Interstitial Mo in monoclinic HfO2 (P21/c) (charge +3, spin 1/2, about C1 symmetry, nucleus: Hf with 7 O at 2.06 to 2.21 Å, 2.89 Å from the atom with the most spin) was studied in DD-PBE0 on HSE06 geometries (remark: hardly checked against measurements for such a metal; the isotropic part lacks core polarization), where its A_iso(¹⁷⁷Hf) equals -7.63 MHz and its ¹⁷⁷Hf anisotropic hyperfine parameter b (A∥ = a + 2b) equals 2.12 MHz.